Calculated properties

formula	symmetry	case	method	remark	result
bare Ru(0001)	-	reaction Ru(EtCp)2 → C14H17Ru* + H* (by C-H scission; Ru(EtCp)2 = bis(ethylcyclopentadienyl)ruthenium) at a full inhibitor layer of 1,2,4-triazole (bound by triazole → C2H3N3*; 3.8 per nm²), less one molecule per cell,, 1.57 nm² cell	r2SCAN+rVV10	-	Bader atomic charge of the C atom taking part in the reaction, at the transition state -0.28 e; Bader atomic charge of the H atom taking part in the reaction, at the transition state 0.01 e
Ti substituting for one Mo atom at a depth of 4.1 Å in Si-terminated Mo3Si(110)	-	-	BEEF-vdW on rescaled rev-vdW-DF2 geometries	the same calculation in rev-vdW-DF2 missed its lab check on pure metals	substitution energy E_sub (Ti on the Mo site, elemental solid reference states) -0.77 eV
neutral aqueous hydrolysis of Si(NH2)3–CH2SiH3 (a cluster mimicking SiCN) at the Si–C bond	-	3 additional explicit water molecules, pure water, associative mechanism	ωB97M-V/C-PCM//B3LYP-D4	this method missed its lab check; the change with temperature is unreliable; probably overstates the barrier, as another protonated group would leave first	lg(k/s⁻¹) per bond from Eyring theory in pure H2O at 80 °C -6.2; lg(k/s⁻¹) per bond from Eyring theory in pure H2O at 160 °C -3.9
methylated amorphous SiO2 with 2.8 × 10¹⁴ Si-CH3/cm² and 1.4 × 10¹⁴ OH/cm² (SiOCH model)	-	reaction [C4H10O3Si]H* + RuO4 → [C4H10O3Si]RuO3(OH)* at a full inhibitor layer of butyltrihydroxysilane (bound by Si(nBu)(OH)3 → SiC4H11O3* + H*; 2.8 per nm²), less one molecule per cell,, A = 1.45 nm², P = 10 Pa	transition-state theory on optB88-vdW//r2SCAN+rVV10	not checked against measurements; an unconfirmed saddle; one patch of a glass that a learned potential made; the product can fall back, so it assumes a further step that takes 1 s; the slab may have a lower form; with estimated vibrations	common logarithm of the net per-site reaction rate in s⁻¹ at 150 °C, competition from other reactions ignored -16.3; common logarithm of the net per-site reaction rate in s⁻¹ at 250 °C, competition from other reactions ignored -15.6; common logarithm of the net per-site reaction rate in s⁻¹ at 350 °C, competition from other reactions ignored -15.2
a-InGaZnO (In:Ga:Zn = 1:3:6)	-	O atom (bonded to 1 In, 1 Ga and 2 Zn at 1.90 to 2.19 Å), melt-quench model no. 1, without defects	LAK on r2SCAN geometries	such values missed their lab check; a learned potential made the glass	¹⁷O quadrupole coupling constant (C_Q) 1.58 MHz
gaseous [AlMe2(OtBu)]2	-	-	PBE0-D3(BJ)	-	r(Al-C) between the central atom and the ligand 1.961 Å; r(Al-O) between the central atom and the ligand 1.852 Å; IAO charge on the central Al 1.18 e; central-atom Al charge from Bader charge analysis 2.42 e; distance between the two central atoms 2.819 Å
amorphous InGaZnO4 of low density (5.53 g/cm³)	-	Zn atom (bonded to 4 O; 3.80 Å from the defect) at interstitial H (charge -1; as a hydroxyl; nearest metals Zn at 2.4 Å, Zn at 2.4 Å, Ga at 2.5 Å, In at 2.9 Å and Ga at 2.9 Å)	DFT-r2SCAN	not checked against measurements; a learned potential made the glass; metals trap two of the electrons, and in HSE06 such forms are almost never as stable as charge +1; includes a lasting rearrangement of the glass; without the cell's charged background, about 0.2 eV higher per unit of positive charge; with the core hole its sign may differ	initial-state zinc 1s core-electron binding energy minus its mean value in the film without defects -0.42 eV; Zn 1s binding energy shift in the initial-state approximation, relative to the same atom without the defect -0.10 eV
Ag	Fm-3m	jump of one solute Nb atom into a neighboring Ag vacancy, 2.9 Å jump with fractional vector 0, 0.5, 0.5	DFT-PBEsol	not checked against measurements; not relaxed in its magnetic state	migration energy Em 0.81 eV
beta-Si3N4	-	point defect Pt_Si, net spin moment: 1 μB for charge +1, 0 μB for charge 0	DFT-HSE06	such values missed their lab check	relaxation energy in charge state +1, from the equilibrium geometry of charge state 0 0.58 eV; Huang–Rhys factor S for relaxation in charge state +1 from the geometry of charge state 0 12; effective harmonic phonon energy of the q = +1 potential energy curve in the +1/0 configuration coordinate diagram 37 meV; relaxation energy in charge state 0, from the equilibrium geometry of charge state +1 0.62 eV; Huang–Rhys factor S for relaxation in charge state 0 from the geometry of charge state +1 12; effective harmonic phonon energy of the q = 0 potential energy curve in the +1/0 configuration coordinate diagram 40 meV
gas-phase dissociative electron attachment e⁻ + SnMe3(NEt2) → SnMe3⁻ + NEt2	-	-	ωB97M-V//ωB97X-D3(BJ)	not checked against measurements	thermochemical onset at 0 K 1.14 eV
lone ruthenium adatom on the graphene surface	-	-	rev-vdW-DF2	the same calculation in r2SCAN+rVV10 missed its lab check on barriers	ΔE_hop, easy direction 0.620 eV
a-Al2O3 with an OH site density of 7.2 sites/nm²	-	reaction butanal → C4H7O* + H* (as an enolate), A = 1.11 nm², P = 10 Pa	transition-state theory on rev-vdW-DF2//r2SCAN+rVV10	this method missed its lab check on sticking probabilities; includes a surface proton's move; one patch of a glass that a learned potential made; the slab has a lower form; with estimated vibrations	log10 of the first-order rate constant for reaction of the adsorbed species, in s⁻¹, at 250 °C 3.2